Computed values

[r2SCAN+rVV10] alpha-cristobalite SiO2 (101) surface carrying 4.9 × 10¹⁴ single silanols/cm², band of the umbrella of CH3 bonded to Hf (one mode per cell) at the reacting site after the step O-H* + Hf(MeCp)2Me(OMe) → O-Hf(MeCp)Me(OMe)* + MeCpH, 1.6 nm² supercell (remark: such values missed their lab check in r2SCAN+rVV10; the product may have lower forms): vibrational frequency in the harmonic approximation = 1165 cm^-1, harmonic vibrational frequency upon H-to-D isotopic substitution = 912 cm^-1